DFT (r2SCAN) gives a neutral Ga-on-Ta antisite in TaPd9Ga2 [P4/mmm] (48-atom cell) a near-Fermi-level density of states (DOS, window half-width ≈ 0.4 eV) of 0.462 states/eV per atom.
r2SCAN+rVV10 gives RuCo2NiAl4 [C2] a near-Fermi-level density of states (DOS, window half-width ≈ 0.4 eV) of 0.296 states/eV per atom, a spin polarisation of the electronic states near the Fermi level of 19.18 % and a highest spin magnetic moment among all atomic sites of 0.754 μ_B.
HISS gives a substitutional Hf impurity at the Zr site (Hf(Zr)) in ZrNiGe2 [P4/nmm] (sublattice concentration 1/8) a near-Fermi-level density of states (DOS, window half-width ≈ 0.4 eV) of 0.394 states/eV per atom.
HSEsol predicts that a neutral interstitial O atom (O(i)) in CrRu2Zn [P4/mmm] (supercell size: 32 atoms) has a near-Fermi-level density of states (DOS, window half-width ≈ 0.4 eV) of 0.393 states/eV per atom.
AM05 predicts that a substitutional Ag impurity at the Zn site (Ag(Zn)) (site 3 of 3) in La2CuZn4Ga3 [C222] (sublattice concentration 1/12) has a near-Fermi-level density of states (DOS, window half-width ≈ 0.4 eV) of 0.457 states/eV per atom.
DFT (r2SCAN) predicts that Cu8In6Sn6BiSb3 [Pm] has a near-Fermi-level density of states (DOS, window half-width ≈ 0.4 eV) of 0.350 states/eV per atom and a mixing enthalpy with respect to R3m Cu4In3Sn3Sb2 and R3m Cu4In3Sn3Bi2 of 1.556 meV/atom.
r2SCAN+SOC gives a neutral interstitial C atom (C(i)) in TiIrGe [P-6m2] (supercell size: 36 atoms) a near-Fermi-level density of states (DOS, window half-width ≈ 0.4 eV) of 0.539 states/eV per atom.
DFT (PBEsol) predicts that a neutral missing Ru atom (v(Ru)) in ScNbRuRh [F-43m] (supercell size: 32 atoms) has a near-Fermi-level density of states (DOS, window half-width ≈ 0.4 eV) of 0.783 states/eV per atom.
GAM gives a substitutional Mg impurity at the Ag site (Mg(Ag)) (next to 9 Ag and 3 Cu) in Ag3Cu7 [R-3m] (Mg doping level: 11.1%) a near-Fermi-level density of states (DOS, window half-width ≈ 0.4 eV) of 0.284 states/eV per atom.
DFT (r2SCAN) gives a neutral In interstitial (In(i)) in La3Rh2In3 [P31m] (supercell size: 24 atoms) a near-Fermi-level density of states (DOS, window half-width ≈ 0.4 eV) of 0.627 states/eV per atom.
AM05 predicts that a neutral Y interstitial in Y4SnBi2 [I-42d] (28-atom cell) has a near-Fermi-level density of states (DOS, window half-width ≈ 0.4 eV) of 0.855 states/eV per atom.
r2SCAN+SOC gives Hf substituting for Ca (8-fold site) in Ca4MgAg5 [P4/mmm] (1 in 16) a near-Fermi-level density of states (DOS, window half-width ≈ 0.4 eV) of 0.563 states/eV per atom.